GGA-PBEsol predicts that a neutral Ir-on-Zn antisite (14-fold site) in Y5IrZn4 (space group P4/mmm) (40-atom cell) has an electronic density of states near the Fermi level (within about 0.4 eV) of 0.712 states/eV per atom.
HSE predicts that In at the Zn position (next to 4 Ag, 2 Al and 6 Zn) in Ag₂Zn₅Al (space group I4/mmm) (1 in 20) has an electronic density of states near the Fermi level (within about 0.4 eV) of 0.265 states/eV per atom.
LDA predicts that Sc₃ZnO (space group Pm3̄m) has an electronic density of states near the Fermi level (within about 0.4 eV) of 0.531 states/eV per atom.
HSE06+D3(BJ) predicts that a neutral S vacancy (site 1 of 4) in TaNb2WS8 (space group Imm2) (24-atom cell) (remark: doubtful: the cells may differ in a second way, such as a distortion that only some of them made, so their differences needn't come from the stated change) has an electronic density of states near the Fermi level (within about 0.4 eV) of 0.337 states/eV per atom.
r2SCAN+rVV10 gives a neutral Si-on-Fe antisite in Mn3Fe8Si5 (space group Pm-3m) (32-atom cell) (remark: doubtful) an electronic density of states near the Fermi level (within about 0.4 eV) of 0.473 states/eV per atom, a near-E_F spin polarization of 74.67 %, a total spin moment m_s of the cell of 20 μB and a maximum local spin moment of 2.943 μB.
WC predicts that Co3N (space group P6322) has an electronic density of states near the Fermi level (within about 0.4 eV) of 1.235 states/eV per atom, a near-E_F spin polarization of -42.64 % and a maximum local spin moment of 0.840 μB.
GGA-PBEsol gives Cd at the Al position (5-fold site) in ordered LaPd₂In₀.₅Al₁.₅ (space group C222) (1 in 9) an electronic density of states near the Fermi level (within about 0.4 eV) of 0.653 states/eV per atom.
HSE gives YAu₆Al (space group C2/m) an electronic density of states near the Fermi level (within about 0.4 eV) of 0.247 states/eV per atom.
HSE03 predicts that a neutral Ge vacancy (10-fold site) in Ti5Ge3 (space group Fmmm) (32-atom cell) has an electronic density of states near the Fermi level (within about 0.4 eV) of 0.868 states/eV per atom.
TM gives Hg at the Au position (site 2 of 5) in Au₁₂Ag₃Al (space group P4/mmm) (1 in 24) an electronic density of states near the Fermi level (within about 0.4 eV) of 0.295 states/eV per atom.
GGA-PBEsol predicts that Zn at the Cu position in Zr₂CuS₄ (space group I4₁/amd) (1 in 4) has an electronic density of states near the Fermi level (within about 0.4 eV) of 0.391 states/eV per atom.
GGA-PBEsol predicts that a neutral Ba vacancy (next to 2 N and 1 P) in Ba6PN2 (space group P-1) (36-atom cell) (remark: doubtful: it relaxed to a cell whose proportions differ from the given one's by over 8%) has an electronic density of states near the Fermi level (within about 0.4 eV) of 0.571 states/eV per atom.
r²SCAN gives a neutral Mg antisite on the Ni site in CaMgNiGe₂ (space group I4̄m2) (25-atom cell) an electronic density of states near the Fermi level (within about 0.4 eV) of 0.317 states/eV per atom.
rVV10 predicts that Te at the S position in 2H-TaS₂ (1 in 16) (remark: doubtful: the cells may differ in a second way, such as a distortion that only some of them made, so their differences needn't come from the stated change) has an electronic density of states near the Fermi level (within about 0.4 eV) of 0.640 states/eV per atom.
GGA-PBEsol predicts that Mg₆CuGa (space group Amm2) has an electronic density of states near the Fermi level (within about 0.4 eV) of 0.334 states/eV per atom.
HSE06+D3(BJ) gives Se substituting for S in Zr2PS2 (space group R-3m) (1 in 14) an electronic density of states near the Fermi level (within about 0.4 eV) of 0.276 states/eV per atom.